A substitutional Al impurity at the Ge site in Zr<sub>5</sub>SnGe<sub>2</sub> in Fmmm, orthorhombic (1 in every 8 substituted) was studied in LDA, where its DOS near E<sub>F</sub> (about ±0.4 eV) equals 1.000 states/eV per atom.
A neutral vacancy on the Sb sublattice in Sc<sub>10</sub>Sn<sub>3</sub>Sb<sub>3</sub> in P-62m, hexagonal (calculated in a cell of 32 atoms) was studied in r²SCAN+SOC, where its DOS near E<sub>F</sub> (about ±0.4 eV) equals 0.865 states/eV per atom.
Within r²SCAN+SOC, a substitutional Se impurity at the N site (site 1 of 2) in gamma-Nb<sub>4</sub>N<sub>3</sub> (1 in every 15 substituted) is found to have a DOS near E<sub>F</sub> (about ±0.4 eV) of 0.395 states/eV per atom.
Within HSE06, a neutral vacancy on the C sublattice (site 3 of 6) in GeSiC<sub>3</sub> in Cm, monoclinic (calculated in a cell of 30 atoms) is found to have a DOS near E<sub>F</sub> (about ±0.4 eV) of 0.087 states/eV per atom.
A substitutional Al impurity at the Si site (site 2 of 2) in magnesium silicide in P-62m, hexagonal (1 in every 18 substituted) was studied in LDA, where its DOS near E<sub>F</sub> (about ±0.4 eV) equals 0.251 states/eV per atom.
Within PBEsol, HfNiGa in P-62m is found to have a DOS near E<sub>F</sub> (about ±0.4 eV) of 0.415 states/eV per atom.
Within r²SCAN+rVV10, neutral Ni on the Zn site in HfNi<sub>2</sub>ZnAl<sub>4</sub> in I4/mmm, tetragonal (calculated in a cell of 32 atoms) is found to have a DOS near E<sub>F</sub> (about ±0.4 eV) of 0.417 states/eV per atom.
Within rVV10, UWB<sub>4</sub> in Cmmm, orthorhombic is found to have a DOS near E<sub>F</sub> (about ±0.4 eV) of 0.772 states/eV per atom, a spin polarization P close to the Fermi level of 16.56 % and a largest single-site spin moment (m<sub>max</sub>) of 0.693 μB.